Crystal & Case & Functional & Remark & Result \\
\hline
hydroxylated α-Al$_2$O$_3$(0001) surface with 15.3 bridging OH groups per nm² & band of the O-H stretch of OH bonded to two Al (the lower in wavenumber of 2 such; 4 modes per cell) at the reacting site before the step O-H* + MoOCl4 → O-MoOCl3* + HCl, 1.4 nm² surface cell & r2SCAN+rVV10 & - & average length of the stretching bonds 0.961 Å; longitudinal interatomic force constant (Cartesian IFC) of the bond 49.2 eV/Å² \\
hydroxylated (-111)-oriented monoclinic HfO$_2$ surface with 2.3 × 10¹⁴ terminal and 2.3 × 10¹⁴ bridging OH per cm² & band of the Hf-O stretch of OH bonded to two Hf (mixed with the skeletal bend at Hf bonded to three Cl and three O; one mode per cell) at the reacting site before the step O-HfCl3* + H2O → O-HfCl2(OH)* + HCl (earlier: HfCl4 binds at O-H and loses Cl as HCl), 1.3 nm² surface cell & rev-vdW-DF2 & - & average length of the stretching bonds 2.159 Å \\
Si(110) with adsorbed H covering the rest of the surface & band of the Si-H stretch of SiH bonded to Ge and two Si (one mode per cell) at the reacting site before the step Cl* + H* → HCl(g) (at two bonded surface atoms (Si-Cl and Ge-H)), 1.3 nm² surface cell & DFT-PBEsol & - & average length of the stretching bonds 1.507 Å \\
α-cristobalite SiO2(101) with 4.9 NH2 per nm² & band of the antisymmetric Si-N stretch of NH bonded to two Si (one mode per cell) at the reacting site after the step N-H* + SiMe3(NMe2) → N-SiMe3* + HNMe2, 1.6 nm² cell & r2SCAN+rVV10 & one of several forms of this termination; the product may have lower forms & average length of the stretching bonds 1.714 Å; longitudinal interatomic force constant (Cartesian IFC) of the bond 20.6 eV/Å²; contribution of the assigned motion to the band 67 % \\
(2×1)-reconstructed Ge(100) surface with each dimer capped by one OH and one H and all OH on the same side of the row & band of the O-H stretch of OH bonded to Ge (3 modes per cell) at the reacting site before the step O-H* + Hf(NEtMe)4 → O-Hf(NEtMe)3* + HNEtMe, 1.3 nm² surface cell & DFT-PBEsol & - & average length of the stretching bonds 0.976 Å \\
bare (0001)-oriented Ru & band of the antisymmetric Si-C stretch of CH3 bonded to Ru and Si (one mode per cell) at the reacting site before the step Cl* + SiMe3* → SiMe3Cl (earlier: SiMe3Cl dissociates at its bond to Cl), 1.0 nm² surface cell & DFT-PBEsol & - & average length of the stretching bonds 1.926 Å \\
β-Si$_3$N$_4$(0001) with 6.0 NH$_2$/nm² and 6.0 NH/nm² & band of the symmetric N-H stretch of weakly hydrogen-bonded NH2 bonded to Si (3 modes per cell) at the reacting site before the step N-H* + HfCp(NMe2)3 → N-Hf(C5H5)(NMe2)2* + HNMe2, 1.5 nm² surface cell & DFT-PBEsol & - & average length of the stretching bonds 1.023 Å \\
hydroxylated monoclinic ZrO2(-111), with 2.3 terminal OH, 2.3 bridging OH and 2.3 H2O per nm² & band of the Zr-O stretch of OH bonded to Zr (3 modes per cell), 1.3 nm² cell & r2SCAN+rVV10 & - & average length of the stretching bonds 2.110 Å; longitudinal interatomic force constant (Cartesian IFC) of the bond 8.7 eV/Å² \\
TiN(111), with a full layer of NH in the places of the next N & band of the antisymmetric Ti-N stretch of NH bonded to three Ti (mixed with the skeletal bend at NH bonded to three Ti; 6 modes per cell), 0.9 nm² surface cell & DFT-PBEsol & an idealized termination & average length of the stretching bonds 2.032 Å \\
hydroxylated bixbyite In2O3(111), with 3.4 bridging OH per nm² & band of the antisymmetric Hf-Cl stretch of Cl bonded to Hf (mixed with the skeletal bend at In bonded to six O; antisymmetric In-O stretch of OH bonded to three In; the lower in wavenumber of 2 such; one mode per cell) at the reacting site after the step O-H* + HfCl4 → O-HfCl3* + HCl, 1.8 nm² cell & r2SCAN+rVV10 & the product may have lower forms & average length of the stretching bonds 2.425 Å; longitudinal interatomic force constant (Cartesian IFC) of the bond 8.1 eV/Å² \\
bare AlN(10-10) & band of the Mo-O stretch of O bonded to Al and Mo (mixed with the Al-O stretch of O bonded to Al and Mo; one mode per cell) at the reacting site after the step MoO2Cl2 → MoO2Cl* + Cl*, 0.9 nm² cell & DFT-PBEsol & the product may have lower forms & average length of the stretching bonds 1.832 Å \\